Calculated properties

Ga2AsPSe6Te2 (P1, triclinic) was studied in DFT-HSE06, where its theoretical bandgap energy equals 1.15 eV.